Simulation summary

ordered Hf0.5Zr0.5Ge2 in Amm2, m/n superlattice, m = 1, n = 1
functional: DFT (r2SCAN)
average distance d_avg from Zr to the 10 nearest atoms: 2.896 Å